First-principles data

Compound  Symmetry  Case  Functional  Remark  Result
ordered Mg₀.₅Zn₀.₅O  R-3m, #166  under uniaxial strain of +3% in the [11-20] direction, other dimensions fixed  DFT (PBEsol)  -  energy relative to the unstrained cell 7.404 meV/atom; uniaxial stress, positive in tension 8.422 GPa
CaPb2  P63/mmc  -3% biaxial strain in the (0001) plane  PET-OMat-S (machine-learned potential)  doubtful: it relaxed to a cell whose proportions differ from the given one's by over 8%  energy relative to the unstrained cell 18.06 meV/atom; mean in-plane stress, positive in tension -2.987 GPa
ordered SrHf₀.₅Ti₀.₅O₃  Pmm2, #25  (001) plane strained biaxially by -1.5%  DFT (r2SCAN)  -  energy relative to the unstrained cell 7.258 meV/atom; mean in-plane stress, positive in tension -5.684 GPa
GeSb₂Te₄  R3m, #160  (0001) biaxial strain, ε∥ = +3%, ε⊥ = 0  rev-vdW-DF2  -  energy relative to the unstrained cell 15.01 meV/atom; mean in-plane stress, positive in tension 2.486 GPa
WRuN  P4/nmm, #129  -2.4% uniaxial deformation along [100]  PET-OMat-S (machine-learned potential)  -  energy relative to the unstrained cell 11.77 meV/atom; uniaxial stress, positive in tension -13.83 GPa
ordered SnS₁.₅Se₀.₅  Cm, #8  (100) plane strained biaxially by -0.75%  r2SCAN+D3(BJ)  -  energy relative to the unstrained cell 1.313 meV/atom; mean in-plane stress, positive in tension -1.188 GPa
TiTaC  Imma, #74  (001) biaxial strain, ε∥ = +2.25%, ε⊥ = 0  PET-OMAD-S (machine-learned potential)  -  energy relative to the unstrained cell 15.66 meV/atom; mean in-plane stress, positive in tension 7.991 GPa
InGa₂N₃  P6₃mc, #186  (0001) biaxial strain, ε∥ = -1.5%, ε⊥ = 0  PET-MAD-S 1.6 (machine-learned potential)  -  energy relative to the unstrained cell 7.463 meV/atom; mean in-plane stress, positive in tension -6.450 GPa
Si₅CGe₄  Imm2, #44  (001) plane strained biaxially by +1.5%  DFT-LDA  -  energy relative to the unstrained cell 4.554 meV/atom; mean in-plane stress, positive in tension 2.646 GPa
BiNbBr₈  C2/m, #12  (001) plane strained biaxially by +1.5%  DFT-LDA  -  energy relative to the unstrained cell 1.946 meV/atom; mean in-plane stress, positive in tension 0.709 GPa
Pb3Sn2S5  C2/m  +1.12% shear strain between [100] and [010]  PET-MAD-S 1.6 (machine-learned potential)  -  energy relative to the unstrained cell -7.772 meV/atom; shear stress 0.189 GPa
ScMnNi2P2  Pmn21  +2% biaxial strain in the (001) plane  SevenNet-0 (machine-learned potential)  -  energy relative to the unstrained cell 5.246 meV/atom; mean in-plane stress, positive in tension 3.199 GPa
Ba₂TiSnO₆  P4/mmm, #123  (001) plane strained biaxially by +2%  PET-OMAD-S (machine-learned potential)  -  energy relative to the unstrained cell 9.843 meV/atom; mean in-plane stress, positive in tension 5.697 GPa
Hf3ZrO8  P-42m  +2% uniaxial strain along [001]  PET-MAD-S 1.6 (machine-learned potential)  -  energy relative to the unstrained cell 4.074 meV/atom; uniaxial stress, positive in tension 5.588 GPa
ordered NaCrP₀.₂₅As₀.₇₅  Pmm2, #25  +2.4% uniaxial deformation along [001]  SCAN  doubtful: it includes the strain energy of another functional's geometry  energy relative to the unstrained cell 3.319 meV/atom
ZrGeO₄  I-4m2, #119  (110) plane strained biaxially by +4.5%  rigid-ion Morse (force field)  doubtful: it relaxed to a cell whose proportions differ from the given one's by over 8%  energy relative to the unstrained cell 42.03 meV/atom; mean in-plane stress, positive in tension 11.87 GPa
Pb₂CdSn₃Te₆  P4/mmm, #123  +0.5% uniaxial deformation along [110]  DFT (PBE)  -  energy relative to the unstrained cell 0.263 meV/atom; uniaxial stress, positive in tension 0.499 GPa
Ba2PCl  R-3m  +1.6% uniaxial strain along [11-20], other dimensions held  PET-OMat-S (machine-learned potential)  -  energy relative to the unstrained cell 1.495 meV/atom; uniaxial stress, positive in tension 0.813 GPa
zinc-blende GaN  F-43m  +2.4% biaxial strain in the (110) plane  DFT (PBEsol)  -  energy relative to the unstrained cell 15.90 meV/atom; mean in-plane stress, positive in tension 9.201 GPa
NiCuAl₂  P4/mmm, #123  +3% uniaxial deformation along [001]  DFT (PBEsol)  doubtful  energy relative to the unstrained cell 2.176 meV/atom
LiSbO2  P4mm  +1.6% uniaxial strain along [110]  vdW-DF-cx  doubtful: it relaxed to a cell whose proportions differ from the given one's by over 8%  energy relative to the unstrained cell 2.118 meV/atom; uniaxial stress, positive in tension 2.980 GPa
RbCdF3  Pm-3m  -1.5% biaxial strain in the (110) plane  CHGNet 0.3.0+D3(BJ) (machine-learned potential)  -  energy relative to the unstrained cell 1.751 meV/atom; mean in-plane stress, positive in tension -1.085 GPa
In4GaSb5  R3m  -0.5% uniaxial strain along [11-20]  DFT (PBE)  -  energy relative to the unstrained cell 0.149 meV/atom; uniaxial stress, positive in tension -0.265 GPa
Cu₂Ni₃Sn₂  Cm, #8  (100) plane strained biaxially by +1.2%  PET-OMAD-S (machine-learned potential)  -  energy relative to the unstrained cell 0.462 meV/atom; mean in-plane stress, positive in tension 0.379 GPa